Calculated properties

| formula | symmetry | case | method | result |
|---|---|---|---|---|
| LaAlHfO5 | No. 15 | - | LAK | E_onset (α = 10 μm⁻¹) 5.423 eV; reflectance (589 nm) 10.77 %; index of refraction at 589 nm 1.977; absorption index k at 589 nm 0.000; index of refraction at 193 nm 2.545; absorption index k at 193 nm 0.655 |
| Co2LiSi | No. 225 | on the lattice of Co2FeSi | r²SCAN | calculated band gap Eg 0.00 eV |